Calculated properties

We ran rVV10 on Hf2ZrS4Se2 (P3m1) and found that its average electron effective mass is 0.59 m_0.
We ran WC on LiAlS2 (I-42d) and found that its calculated smallest direct gap is 3.433 eV.
When Ba4O5Pb (#79) (+3% biaxial strain in (001), no Poisson relaxation) is calculated with SCAN+rVV10, the E_strained − E_unstrained is 17.67 meV per atom and the mean in-plane stress σ∥ (positive = tensile) is 4.535 GPa.
When PbCdO2 (Pnma) (at 8 GPa) is calculated with r²SCAN (remark: without LO-TO splitting), the highest Γ-point phonon frequency is 532 cm^-1.
We ran r²SCAN on Bi2CaHfO6 (#146) (biaxial ε∥ = -2.4%, (0001) plane) and found that its E_strained − E_unstrained is 12.12 meV per atom and its mean in-plane stress σ∥ (positive = tensile) is -5.572 GPa.
When Ti4TaNbMo6 (Cm) is calculated with HSE06, the formation energy per atom is -0.11 eV atom⁻¹.
We ran HSE06 on BiK2O6Ta (#225) and found that its V/N is 13.4 Å³/atom.
When GaInMg4N8Nb2 (#6) is calculated with r2SCAN+D3(BJ)-ATM, the one-third of the trace of the high-frequency dielectric tensor is 5.396 and the direction-averaged n(0) is 2.323.